Computed values

Formula	Symmetry	System	Theory	Summed spin population Σρ(Cd) [electrons]	Summed spin population Σρ(Ga) [electrons]	Summed spin population Σρ(In) [electrons]	Summed spin population Σρ(N) [electrons]
wurtzite GaN	P63mc	Cd on Ga's site next to In on Ga's site, charge 0, spin 1/2, about Cs symmetry	HSE06 hybrid DFT	0.04	-0.03	0.00	0.99